First-principles data

* Si(111) with H termination away from the reaction site, reaction SnH4(g) → SnH3* + H* (dissociative adsorption) at two neighbouring top atoms (bare Si and bare Si), 1.15 nm² simulation cell: r²SCAN+rVV10 zero-point energy correction to the reaction energy from the separated reactants to the product 0.07 eV